PBE+D3(BJ) gives Mo₃ReS₈ in P6̄m2 (biaxially strained by +1% in the (0001) plane) an average volume per atom of 17.4 Å³ per atom.
MACE-MPA-0 (machine-learned potential) gives SnCN2 in R-3m an average volume per atom of 16.8 Å³ per atom.
PBEsol predicts that Hf6ZrTaN8 in Fmm2 (+1% biaxial strain in the (100) plane) has an average volume per atom of 11.4 Å³ per atom.
PBE predicts that YHf2Ta in Pmm2 has an average volume per atom of 23.1 Å³ per atom.